DFT results

Crystal; Space group; Functional; avg. distance from Ba to its 5 NNs [Å]
Ba₂BiTaO₆; C2/m, #12; r2SCAN; 2.793
Ba₃WO₆; C2/m, #12; r2SCAN; 2.678
Ba₂LaNbO₆; C2/m, #12; r2SCAN; 2.781